Computed values

amorphous Si3N4 film surface with NH2 and NH site densities of 4.3 and 4.3 nm⁻², respectively, MoCl5 adsorbed on a full inhibitor layer of trichloro(propyl)silane (bound by Si(nPr)Cl3 + H* → SiC3H7Cl2* + HCl; 2.6 per nm²), 1.16 nm² periodic slab model
functional: r2SCAN+rVV10
remark: one patch of a glass that a learned potential made; the slab has a lower form
minimum interatomic distance between Mo of the adsorbed molecule and Cl of the inhibitor layer: 3.88 Å
precursor Mo height above the top non-hydrogen atom of the undisturbed layer: 0.2 Å
Bader charge of the adsorbate: -0.25 e

Cu (Fm-3m), [1-10]-oriented step edge on the (110) face, 9-fold coordinated Cu atom (neighbors within 3.03 Å) on the stepped (3 3 -1) surface with 5.3 Å wide terraces and unreconstructed single-layer steps
functional: DFT-PBEsol
outward displacement from the bulk position normal to the vicinal surface: -0.01 Å
average change from bulk in the lengths of bonds to neighboring atoms: -0.6 %
mean energy of the filled d states (E_F set to zero): -2.56 eV